Computed values

| Crystal | Space group | System | Theory | WF [eV] |
|---|---|---|---|---|
| Y3Ni6Ga2 (110) | Im-3m, #229 | outermost layer Y2Ni2Ga2, subsurface 2 Y | r2SCAN meta-GGA | 3.63 |
| SrNi2Sn2 | P4/nmm | (101) surface, ending in NiSn over NiSn and NiSn | r2SCAN meta-GGA | 4.59 |
| Ag6PtF12 (11-20) | R-3, #148 | outermost layer Ag, subsurface F, F, Ag and 2 F | r2SCAN meta-GGA | 6.36 |
| Sn2TeSe (10-11) | R3m, #160 | outermost layer Sn, subsurface Se | r²SCAN+rVV10 | 4.04 |
| Y2Ni2Sn | Immm | (101) surface, ending in Y over 2 Ni | r2SCAN meta-GGA | 2.62 |
| Sc3ZrCu4 (100) | P4/mmm, #123 | outermost layer Sc3Zr, subsurface 4 Cu | r2SCAN meta-GGA | 3.55 |
| Sr2Pd (101) | Pnma, #62 | outermost layer Pd, subsurface Sr | r2SCAN meta-GGA | 2.46 |
| PuS (10-11) | R-3m, #166 | outermost layer S, subsurface Pu | r2SCAN meta-GGA | 5.74 |